Simulation summary

| Crystal | Symmetry | Case | Method | Remark | Result |
|---|---|---|---|---|---|
| Ag2ZnSnS4 | I-42m | +1.5% biaxial strain in the (001) plane | BEEF-vdW | - | lowest optical phonon at the zone centre (negative if imaginary) 43.62 cm⁻¹ |
| monoclinic Cd3SbCl3 | No. 6 | - | HSE06 | - | theoretical band gap 1.27 eV |
| Sr2Al3Ge | Pmm2 | - | r2SCAN | - | formation energy -0.44 eV per atom |
| Co5Pd | P-3m1 | at 15 GPa | r2SCAN | - | magnetic moment 1.57 μB per atom |
| SnCGe2 | P-4m2 | - | PBEsol | - | formation energy 0.68 eV per atom |
| rhombohedral InAl4P4Sb | No. 160 | - | vdW-DF-C09 | doubtful: it includes the strain energy of another functional's geometry | formation energy -0.37 eV per atom |
| TiAuAl | F-43m | - | LDA | - | shear modulus (Hill average) 61.63 GPa; Young's modulus (Hill average) 161.2 GPa; elastic constant C11 198.9 GPa; elastic constant C12 110.3 GPa; elastic constant C44 76.89 GPa |
| Pb2SnSSe2 | P-3m1 | +2% biaxial strain in the (10-10) plane | optB86b-vdW | - | energy relative to the unstrained cell 5.605 meV/atom; mean in-plane stress, positive in tension 1.630 GPa |
| ZnHg3TeSe3 | Cm | - | LDA | without LO-TO splitting | highest zone-center phonon 216 cm⁻¹ |
| VWS4 | Amm2 | - | r²SCAN+D3(BJ) | - | theoretical band gap 0.00 eV |
| monoclinic Ta2CrTiMn2 | No. 12 | - | r2SCAN | doubtful | magnetic moment 0.31 μB per atom |
| tetragonal Sc3WRu4 | No. 123 | - | LDA | - | formation energy -0.46 eV per atom |